crystal & case & functional & remark & result \\
\hline
F_i at the NiSi(001)/Si(001) interface & at a coverage of 1.12 × 10¹⁴ atoms cm⁻² & DFT-r2SCAN & another sort of site lies lower; a nearly equal site gives another shift; an idealized interface; this method failed its lab check & n-type Schottky barrier height 0.70 eV; valence-band Schottky barrier 0.08 eV \\
Ru2Si on Si(110), with segregated Ga & - & r2SCAN with HSE06 band edges & this method failed its lab check & Φ$_{Bn}$ 0.66 eV; Φ$_{Bp}$ 0.46 eV \\
IrO$_{2}$(100)/Gd$_{2}$O$_{3}$(110) stack & - & r2SCAN+rVV10 with HSE06 band edges & this method failed a lab check: a barrier's change between two metals on one substrate; 4f levels left out & Φ$_{Bn}$ 3.24 eV; Φ$_{Bp}$ 2.15 eV \\
Be(0001)/IrF$_{3}$(0001) stack & - & r2SCAN+rVV10 with HSE06 band edges & this method failed a lab check: a barrier's change between two metals on one substrate & Φ$_{Bn}$ 0.78 eV; Φ$_{Bp}$ 2.45 eV \\
Sn in contact with CdS(0001) & - & r2SCAN with HSE06 band edges & this method failed a lab check: a barrier's change between two contacts on one III–V crystal; this method failed a lab check: a barrier's change between two nitrides or other such compounds on Si or Ge & Φ$_{Bn}$ 0.16 eV; Φ$_{Bp}$ 2.00 eV \\
Rh(111) on top of fluorite-type CdF$_{2}$(110) & - & r2SCAN+rVV10 with HSE06 band edges & - & Φ$_{Bn}$ 1.09 eV \\
interface between a-Ga$_{0.7}$La$_{0.3}$O$_{1.5}$ and 4H-SiC & - & r2SCAN with hybrid band edges & a learned potential made the glass; this method failed a lab check: barrier for electrons & conduction band offset (CBO, Ga$_{0.7}$La$_{0.3}$O$_{1.5}$ relative to 4H-SiC) -0.237 eV \\
TaB$_{2}$(10-11)/Ba$_{3}$In$_{2}$O$_{6}$(001) stack & - & r2SCAN+rVV10 with HSE06 band edges & this method failed a lab check: a barrier's change between two metals on one substrate & Φ$_{Bn}$ -0.40 eV; Φ$_{Bp}$ 2.51 eV \\
ScSi in contact with Si(001), with F segregated at the interface & - & r2SCAN with HSE06 band edges & this method failed its lab check & Φ$_{Bn}$ 0.30 eV; Φ$_{Bp}$ 0.82 eV \\
BeAu on SiGe(001) & - & r2SCAN with HSE06 band edges & this method failed its lab check & Φ$_{Bn}$ 0.83 eV; Φ$_{Bp}$ 0.20 eV \\
Ru2B3 on 4H-SiC(0001) & - & r2SCAN with HSE06 band edges & this method failed its lab check & Φ$_{Bn}$ 0.00 eV; Φ$_{Bp}$ 3.14 eV \\
Cu$_{3}$Al(001)/Ga$_{2}$Te$_{5}$(101) stack & - & r2SCAN+rVV10 with HSE06 band edges & this method failed a lab check: a barrier's change between two metals on one substrate & Φ$_{Bn}$ 1.03 eV; Φ$_{Bp}$ 0.47 eV \\